formula, space group, system, functional, remark, result
Cu2TlSe2, I4/mmm, -, PET-OMat-S (machine-learned potential), -, frequency of the lowest Γ-point optical mode (negative values denote imaginary frequencies) 32.66 cm-1
zincblende SnGe, -, -, PET-OMAD-S (machine-learned potential), without LO-TO splitting, highest-frequency Γ mode without LO–TO splitting 227 cm-1
CdHgSeTe, P3m1, uniaxial [0001] strain of -0.5%, Stillinger-Weber (force field), -, mean atomic volume 30.6 Å³/atom
Al2PSb, R3m, pressurized to 6 GPa, DFT (r2SCAN), -, unit-cell parameter a 4.008 Å; c 19.80 Å; ρ 3.738 g/cm³; average nearest-neighbor distance ⟨dNN⟩ 2.397 Å; shortest Sb nearest-neighbour distance 2.536 Å; longest Sb–neighbour distance in the first coordination sphere 2.591 Å